Computed values

- cubic Y2O3, N_{O}–V_{Y} complex, Q = 0, S = 1, Y site, CN 6, avg. d(Y–O) = 2.28 Å, ~C1: DD-PBE0 on HSE06 geometries total spin population on the N atoms 1.35 electrons, total spin population on the O atoms 0.60 electrons, total spin population on the Y atoms 0.06 electrons